Calculated properties

We ran PBEsol ΔSCF on r2SCAN+rVV10 geometries on a surface Ta atom (bonded to 5 N, and to N of the adsorbate; 0.5 Å below the adsorbate-free surface's top heavy atom; one of 2 alike) beside intact adsorbed NH2 on adsorbate-free cubic-phase TaN(100) with structural distortion (at a coverage of 0.65/nm²) (remark: its lab check passed, but had no case like this; the thin slab distorts; the surface is metastable, as it has a lower form; the slab is probably too thin, so it may be 0.4 eV off) and found that its Ta 4f7/2 relative binding energy (substrate line set to zero) is -0.29 eV.